{"compound": "O-covered TiN(100) at a coverage of 8.4 O atoms/nm², starting from the clean surface", "system": "cell area 0.71 nm²", "method": "r2SCAN+rVV10", "remark": "a rebuilt layer, which a real surface needn't reach; from a provisional projection; the slab may be too thin", "mean ICOHP of the intact back bonds to N before the modification (lifted surface Ti bonded to 4 O of the added atoms) [eV]": -3.41, "mean ICOHP of the intact back bonds to N after the modification (lifted surface Ti bonded to 4 O of the added atoms) [eV]": -5.22}
{"compound": "InGaZnO4 in a low-density amorphous state at 5.53 g/cm³", "system": "O atom (bonded to 1 In, 1 Ga and 2 Zn; 2.80 Å from the defect) at an O vacancy (charge 0; the missing O was bonded to 2 In and 1 Zn; nearest metals In at 1.6 Å, In at 1.9 Å, Zn at 3.4 Å, Zn at 3.4 Å and Zn at 3.5 Å)", "method": "HSE06 on r2SCAN geometries", "remark": "such values missed their lab check; a learned potential made the glass; the sign means little, as η is near 1", "quadrupole coupling C_Q of ¹⁷O [MHz]": -2.01}
{"compound": "Si(111), with one Cl on each top Si atom", "method": "r2SCAN ΔSCF on r2SCAN+rVV10 geometries", "core-level Si 2p3/2 binding energy (interior line, about 6 Å deep, from the vacuum level, calibrated to one measured line) [eV]": 105.07}
{"compound": "Pd_5/β-Mo2N(001) (bare surface)", "system": "prior to any reaction with the substrate", "method": "r2SCAN+rVV10", "remark": "this method missed its lab check; the slab's magnetism may be an artefact", "energy of the heaped or upright form less the flat-lying form [eV]": 2.08}
{"compound": "reaction CuI* + H* → Cu* + HI* on Al-terminated θ-CuAl2(001)", "method": "RPBE//rev-vdW-DF2", "remark": "this method puts whole depositions too far uphill; the surface itself rearranges", "reaction energy (each species adsorbed separately) [eV]": 1.73}
{"compound": "Mo substituting for Ru at the Σ3 (112)[1-10] symmetric tilt grain boundary in RuAl with the CsCl structure", "system": "one solute per 0.87 nm² of boundary area", "method": "GGA-PBEsol", "remark": "not checked against measurements", "Rice-Wang change in the work of separation per solute atom (negative if embrittling) (solute at its most stable site on either fracture surface) [eV]": -0.90}
{"compound": "Ru", "space_group": "P63/mmc", "system": "self-supporting film (orientation (0001), thickness 1.07 nm), 5-atomic-layer slab, ordered O adsorption on the top side at a coverage of 7.9 × 10¹⁴ atoms/cm²", "method": "r²SCAN", "remark": "not checked against measurements", "adsorption energy per O atom (against ½ O2, negative if bound, without zero-point energy) [eV]": -2.89}
{"compound": "C_Rh in Rh(110) (site depth 4.0 Å)", "system": "C does not stay on-site when relaxed", "method": "RPBE on rescaled rev-vdW-DF2 geometries", "remark": "the same calculation in rev-vdW-DF2 missed its lab check on pure metals", "substitution energy (C taken from gaseous CH4 minus 2 H2, Rh returned to solid Rh) [eV]": 3.48, "segregation energy (from the like site 5.2 Å deep, negative if this site is favored) [eV]": 0.06}
{"compound": "freestanding (011)-oriented HfO2 thin film 8 cation layers thick, cut from the ferroelectric orthorhombic Pca2_1 phase", "system": "polar axis: c, adsorbed HCl: 1 per face, cell area: 37 Å²", "method": "r2SCAN+rVV10", "remark": "not checked against measurements", "energy of the crystal that it was cut from relative to the bulk monoclinic (P21/c) phase [meV per cation]": 44.8}
{"compound": "gas-phase ligand exchange Mo(CH2CHCH2)Cp(CO)2 + AlH3 → MoHCp(CO)2 + AlH2(CH2CHCH2)", "method": "PBE0-D3(BJ)//ωB97X-D3(BJ)", "remark": "not checked against measurements", "reaction enthalpy at 298 K [kJ/mol]": 122.7}
{"compound": "bare AlN(10-10)", "system": "Zr atom (bonded to 4 Cl, and to 2 N of the surface) of intact adsorbed ZrCl4, coverage 1.08 per nm²", "method": "r2SCAN ΔSCF on r2SCAN+rVV10 geometries", "remark": "its lab check passed, but had no case like this; its calibration, in a metal, may not carry over; less sure, as electrons probably drifted into a level that the hole pulls down; less sure for a transition metal in a compound", "core-level Zr 3d5/2 binding energy (from the vacuum level of the adsorbate-free surface, calibrated to one measured line) [eV]": 187.26}
{"compound": "loss of one F atom from adsorbed SiF2I to the surface, forming SiFI* and F*, on Si-terminated Mo3Si(110)", "method": "rev-vdW-DF2", "remark": "not checked against measurements", "reaction energy (each species adsorbed separately) [eV]": 0.42}
{"compound": "loss of one F atom from adsorbed SiF3I to the surface, forming SiF2I* and F*, on Si-terminated NbSi2(10-12)", "method": "rev-vdW-DF2", "remark": "not checked against measurements", "reaction energy (each species adsorbed separately) [eV]": -0.72}
{"compound": "m-ZrO2 (010) slab in vacuum (P21/c, 6 cation layers)", "system": "biaxially strained by +3%, no adsorbates", "method": "HSE06 on r2SCAN+rVV10 geometries", "remark": "this method missed its lab check; the k-mesh can miss a band edge", "ionisation energy (from the bulk band edge, mean of both faces) [eV]": 8.84}
{"compound": "a-Al2O3 with an OH site density of 7.2 sites/nm²", "system": "reaction OH* + MeSH → SMe* + H2O (MeSH = methanethiol), supercell area of 1.11 nm²", "method": "HSE06-D3(BJ)//r2SCAN+rVV10", "remark": "not checked against measurements; one patch of a glass that a learned potential made; the gaseous product is hardly bound there; the product isn't quite the equation's; the slab has a lower form", "reaction energy (from the separated reactants to the adsorbed products) [eV]": 0.07}
{"compound": "4H-SiC", "system": "Ti interstitial (Ti_i), 4H polytype, charge 0, spin 1, about Cs symmetry, nucleus: C with 4 Si at 1.80 to 1.97 Å and 1 Ti at 2.14 Å, 2.14 Å from the atom with the most spin, mean of 2 alike", "method": "r2SCAN on HSE06 geometries", "remark": "the ground state is unsure; in a test radical the isotropic part was over 25% off the all-electron value", "isotropic ¹³C hyperfine coupling a [MHz]": 2.85, "axial ¹³C hyperfine coupling b (A∥ = a + 2b) [MHz]": 2.42}
{"compound": "gaseous VOF2", "system": "name: difluorooxovanadium", "method": "r2SCAN-D4//ωB97X-D3(BJ)", "remark": "not checked against measurements", "vertical ionization energy [eV]": 10.39, "adiabatic ionization energy [eV]": 10.02, "vertical electron affinity [eV]": 1.52, "adiabatic electron affinity [eV]": 1.93, "anion vertical detachment energy [eV]": 2.39}
{"compound": "amorphous Ga-Zn oxide (Ga:Zn = 1:5)", "system": "O atom (bonded to 4 Zn at 2.00 to 2.07 Å), defect-free, quenched sample 1", "method": "HSE06 on r2SCAN geometries", "remark": "such values missed their lab check; a learned potential made the glass", "quadrupole coupling C_Q of ¹⁷O [MHz]": -4.01}
{"compound": "dehydrated a-SiO2 surface carrying free OH groups (1.4 per nm²) alongside strained, exposed Si atoms", "system": "C atom (bonded to 3 H and C) of intact adsorbed EtSH, 0.69 nm⁻² coverage", "method": "HSE06 ΔSCF on r2SCAN+rVV10 geometries", "remark": "its lab check passed, but had no case like this; one small patch, and a learned potential made the glass; the surface is metastable, as it has a lower form; at best metastable, as a reacted form is lower", "core-level C 1s binding energy (from the vacuum level of the adsorbate-free surface, calibrated to one measured line) [eV]": 291.36}
{"compound": "*SiHOCH(CH2N(CH3)2)(CH3) → *SiOCH(CH2N(CH3)2)(CH3) + *H on NiSi(111) (Ni/Si-term.)", "method": "rev-vdW-DF2", "remark": "not checked against measurements; the surface itself rearranges", "reaction energy (each species adsorbed separately) [eV]": -1.07}
{"compound": "reaction MoO2(acac)2* + H* → MoO2(acac)* + Hacac* on Mo(110)", "system": "Hacac: acetylacetone (enol), acac: acetylacetonate", "method": "RPBE//rev-vdW-DF2", "remark": "this method puts whole depositions too far uphill", "reaction energy (each species adsorbed separately) [eV]": 0.77}
{"compound": "wurtzite Al0.75Sc0.25N doped with 8.33% La on the cation sites", "system": "(0001)-oriented film at -1% epitaxial strain, biaxial, one Al32Sc12La4N48 special quasirandom structure, uniform switching through the hexagonal layered (h-BN-type) phase", "method": "GGA-PBEsol", "remark": "the same calculation in r2SCAN+rVV10 missed its lab check; real films switch at far lower fields", "intrinsic coercive field from the path's steepest slope (forward) [MV/cm]": 29.8, "intrinsic coercive field from the path's steepest slope (backward) [MV/cm]": 29.1}
{"compound": "[CrF5(OH)](aq)", "system": "singlet state, octahedral geometry", "method": "B3LYP-D4/C-PCM with no outer waters", "shortest bond length from Cr to F [Å]": 1.739, "longest bond length from Cr to F [Å]": 1.782, "bond length from Cr to hydroxide [Å]": 1.673}
{"compound": "CO on freestanding 1L-MoS2", "system": "molecular adsorption, coverage 0.72 nm⁻²", "method": "r2SCAN+rVV10", "net Bader charge on the adsorbate [e]": -0.01, "vacuum level shift on adsorption [eV]": -0.01}
{"compound": "β-Si3N4", "space_group": "P63/m", "system": "complex formed by Si-site Ti and the H interstitial (Ti_Si–H_i), charge 0, Cs symmetry, local vibrational mode: the highest of 3, mainly a stretch of N-H", "method": "r²SCAN", "share of the mode's kinetic energy (on the defect's H)": 0.94, "share of the mode's kinetic energy (on an N 1.03 Å from the defect's H)": 0.06, "angle of the motion from the c axis (for the defect's H) [degrees]": 90}
{"compound": "W(110) (clean surface)", "system": "HfCl4 adsorbed on a full inhibitor layer of methanesulfonic acid (bound by MeSO3H → CH3SO3* + ½ H2; 6.1 per nm²), supercell area 1.48 nm², p_gas = 10 Pa", "method": "transition-state theory on optB88-vdW//r2SCAN+rVV10", "remark": "not checked against measurements; with estimated vibrations", "log10 of the equilibrium fractional coverage by the intact molecule, ignoring reactions (250 °C)": -3.9}
{"compound": "polar orthorhombic (Pca21) ZrO2 with Be on 3.12% of the cation sites and compensating vacancies on 1.56% of the O sites", "system": "(001) film at 0% biaxial strain, one quasi-random Zr31BeO63 cell", "method": "r2SCAN+rVV10", "volume per cation site [Å³]": 33.94, "mean polar displacement of the anions from their fluorite sites [Å]": 0.262, "mean in-plane stress (positive if tensile) [GPa]": 0.0}
{"compound": "Si(NH2)2F-NHSiH3 + H2O reaction in aqueous solution (Si–N cleavage, silicon nitride cluster model)", "system": "associative route in pure H₂O, 6 explicit waters in addition to the reactants", "method": "LC-ωPBE-D3(BJ)/SMD//B3LYP-D4", "remark": "this method missed its lab check", "Gibbs energy of the fourth intermediate relative to the separated reactants (adduct, 25 °C) [kJ/mol]": 12.9, "Gibbs energy of the fifth intermediate relative to the separated reactants (adduct, 25 °C) [kJ/mol]": 0.2, "Gibbs energy of the sixth transition state relative to the separated reactants (Si-N breaks, 25 °C) [kJ/mol]": 11.5, "Gibbs energy of the product complex relative to the separated reactants (25 °C) [kJ/mol]": -51.3}
{"compound": "Nb", "space_group": "Im-3m", "system": "self-supporting film (orientation (111), thickness 0.67 nm), 7 ML, T = 300 K, I ∥ [10-1]", "method": "PBEsol + non-self-consistent spin-orbit coupling on rescaled r2SCAN geometries", "remark": "not checked against measurements; functionals differ widely on its moments", "ballistic conductance per width (Fermi level shifted by -0.2 eV) [G₀/nm]": 7.18, "ballistic conductance per width (Fermi level shifted by -0.1 eV) [G₀/nm]": 5.53, "ballistic conductance per width (Fermi level shifted by +0.1 eV) [G₀/nm]": 6.21, "ballistic conductance per width (Fermi level shifted by +0.2 eV) [G₀/nm]": 6.34}
{"compound": "NiCl2(10-14) surface", "system": "reaction Ni* + 2 Cl* + 2 SMe2(g) → Ni vacancy + NiCl2(SMe2)2(g) at a top Ni atom (originally bonded to 5 Cl), cell area 1.44 nm²", "method": "rev-vdW-DF2//r2SCAN+rVV10", "remark": "not checked against measurements; another spin state is close in energy", "overall reaction energy per atom removed [eV]": 0.74}
{"compound": "aqueous cleavage of the Si-N bond of Si(SiH3)(NH2)2-NHSiH3 (a cluster model of silicon-rich nitride) by acid hydrolysis with H3O⁺", "system": "microsolvated by 3 extra waters, 1 mol/L etchant, associative route", "method": "LC-ωPBE-D3(BJ)/SMD//B3LYP-D4", "remark": "this method missed its lab check; no saddle was found, so a constrained structure stands in for it", "Gibbs energy of the fourth transition state relative to the separated reactants (Si-N breaks, 25 °C) [kJ/mol]": -29.4}
{"compound": "gas-phase reaction SiF3(OtBu) → SiF3(OH) + Me2C=CH2", "method": "r2SCAN-D4//PBE0-D3(BJ)", "remark": "not checked against measurements", "reaction enthalpy at 298 K [kJ/mol]": 68.0}